rhombohedral La<sub>2</sub>H<sub>4</sub>Br (R-3m)
functional: r2SCAN+rVV10
net magnetic moment μ: 0.0 μB per atom

aluminum(110) on cadmium fluoride (110), fit 3
functional: r2SCAN+rVV10 with HSE06 band edges
remark: this method failed a lab check: a barrier's change between two metals on one substrate
n-type Schottky barrier height: -0.0848 eV
p-type Schottky barrier height: 5.31 eV

monolayer WSSe (Se side down) on Cu(111)
functional: r2SCAN+rVV10
rigid work of separation: 0.731 J m-2
interlayer distance: 2.60 Å
contact work function: 5.04 eV
change in vacuum level upon adsorption of the 2D material: -0.271 eV

monolayer MoTe2 on Zr(0001)
functional: r2SCAN+rVV10
rigid work of separation: 1.56 J m-2
interlayer distance: 2.67 Å
contact work function: 4.32 eV
change in vacuum level upon adsorption of the 2D material: -0.0811 eV